Computed values

La3Al4Ge2 (C2/m, monoclinic), (010) facet, 6.5-Å-thick slab; PET-OMat-S (machine-learned potential); surface energy per unit area: 1.0 J/m^2
Hf2Si (dihafnium silicide) (I4/mcm, tetragonal), (100) facet, 13.0-Å-thick slab; LDA (remark: doubtful: it includes the strain energy of another functional's geometry); surface energy per unit area: 2.9 J/m^2
Ga-III (I4/mmm), (110) surface, 14.0 Å film; PBEsol+D3 (remark: doubtful: it includes the strain energy of another functional's geometry); surface energy per unit area: 0.9 J/m^2 [measured: Ga (Cmce): mean surface energy 0.77 J/m² (293 K)]
PdCuIn4 (I422, tetragonal), (100) facet, 9.9-Å-thick slab; PET-OMAD-S (machine-learned potential); surface energy per unit area: 0.8 J/m^2
CdHg2SSe2 (Cmc21, orthorhombic), (100) facet, 19.2-Å-thick slab; vdW-DF2 (remark: doubtful: it includes the strain energy of another functional's geometry); surface energy per unit area: 0.2 J/m^2
Zr4Mn (I4/m, tetragonal), (101) facet, 8.9-Å-thick slab; MACE-MPA-0 (machine-learned potential); surface energy per unit area: 1.8 J/m^2
Cs2K2OsO4 (C2/m, monoclinic), (010) facet, 9.6-Å-thick slab; r²SCAN; surface energy per unit area: 0.5 J/m^2
Mn4CoAl5 (P4/mmm, tetragonal), (110) facet, 5.8-Å-thick slab; PBEsol; surface energy per unit area: 2.3 J/m^2
Nb7Mo (I4/mmm, tetragonal), (100) facet, 11.5-Å-thick slab; HSE06 (remark: doubtful: it includes the strain energy of another functional's geometry); surface energy per unit area: 2.4 J/m^2
Zr4Zn2S (C2/m, monoclinic), (100) facet, 8.9-Å-thick slab; PET-OMat-S (machine-learned potential); surface energy per unit area: 1.6 J/m^2
WCo3 (Pmmn, orthorhombic), (100) facet, 6.1-Å-thick slab; PBEsol; surface energy per unit area: 3.1 J/m^2
Ba2PN3 (Cmcm, orthorhombic), (110) facet, 10.9-Å-thick slab; vdW-DF-cx (remark: doubtful: it includes the strain energy of another functional's geometry); surface energy per unit area: 0.9 J/m^2
In2Sn5 (Immm), (100) surface, 5.0 Å film; HSEsol (remark: doubtful: it includes the strain energy of another functional's geometry); surface energy per unit area: 0.4 J/m^2
NbSn2 (I4/mmm, tetragonal), (001) facet, 4.6-Å-thick slab; HSE06 (remark: doubtful: it includes the strain energy of another functional's geometry); surface energy per unit area: 1.1 J/m^2
Zr2ZnC (Cmcm, orthorhombic), (001) facet, 4.5-Å-thick slab; PBEsol; surface energy per unit area: 1.8 J/m^2
YCo2In (Pmma, orthorhombic), (001) facet, 21.2-Å-thick slab; MACE-MPA-0 (machine-learned potential); surface energy per unit area: 0.7 J/m^2
Ba3Au2Ge4 (C2/m), (110) surface, 8.3 Å film; HSE06 (remark: doubtful: it includes the strain energy of another functional's geometry); surface energy per unit area: 0.6 J/m^2
HfNi2As2 (P-3m1, trigonal), (11-20) facet, 7.9-Å-thick slab; HISS (remark: doubtful: it includes the strain energy of another functional's geometry); surface energy per unit area: 1.3 J/m^2
Pd3Ag (P63/mmc, hexagonal), (0001) facet, 4.6-Å-thick slab; SOGGA; surface energy per unit area: 1.6 J/m^2
YCoRuGe2 (I-4m2, tetragonal), (100) facet, 8.1-Å-thick slab; r²SCAN (remark: doubtful: it includes the strain energy of another functional's geometry); surface energy per unit area: 2.0 J/m^2
PtZn3 (Pmmn, orthorhombic), (100) facet, 4.4-Å-thick slab; HSE06 (remark: doubtful: it includes the strain energy of another functional's geometry); surface energy per unit area: 1.0 J/m^2
ZnAl (P4/mmm, tetragonal), (110) facet, 7.9-Å-thick slab; SOGGA (remark: doubtful: it includes the strain energy of another functional's geometry); surface energy per unit area: 1.2 J/m^2
Mn5Co6Si (Immm, orthorhombic), (001) facet, 5.9-Å-thick slab; MACE-MPA-0 (machine-learned potential); surface energy per unit area: 2.0 J/m^2
Zr4AlC2Sb (P-6m2, hexagonal), (11-20) facet, 8.3-Å-thick slab; PET-MAD-S 1.6 (machine-learned potential); surface energy per unit area: 2.0 J/m^2
U2Cu4As5 (I4/mmm, tetragonal), (101) facet, 7.8-Å-thick slab; SevenNet-l3i5 (machine-learned potential); surface energy per unit area: 0.7 J/m^2
AlB2-type ScB2 (P6/mmm), (10-11) surface, 12.8 Å film; vdW-DF3-opt2 (remark: doubtful: it includes the strain energy of another functional's geometry); surface energy per unit area: 2.7 J/m^2
Ti2CoIn (C2/m), (110) surface, 9.0 Å film; PBEsol; surface energy per unit area: 1.8 J/m^2
CaCuO2 (Cmcm, orthorhombic), (001) facet, 3.8-Å-thick slab; HSE06 (remark: doubtful: it includes the strain energy of another functional's geometry); surface energy per unit area: 0.9 J/m^2
Pb3Sn3S2Se4 (P-3m1), (10-10) surface, 10.9 Å film; HISS (remark: doubtful: it includes the strain energy of another functional's geometry); surface energy per unit area: 0.3 J/m^2
ZrNiGe (Pnma), (100) surface, 6.5 Å film; PBEsol; surface energy per unit area: 2.3 J/m^2
Au3Ag2 (I4/mmm, tetragonal), (110) facet, 6.1-Å-thick slab; PET-OMat-S (machine-learned potential); surface energy per unit area: 0.9 J/m^2
FrRbCu2Te2 (Cm, monoclinic), (010) facet, 8.7-Å-thick slab; MS-B86bl (remark: doubtful: it includes the strain energy of another functional's geometry); surface energy per unit area: 0.3 J/m^2